First-principles data

- Sm4GaSbS9 (Aea2), r2SCAN-optimized structure: G0W0 from HSE06 (remark: 4f levels left out) calculated band gap 3.68 eV; vs lab value: band gap = 2.23 eV (orthorhombic)
- BGO (Bi4Ge3O12): optB88-vdW calculated band gap 3.56 eV; vs lab value: band gap = 4.1 eV (eulytite, 298 K, approximate value)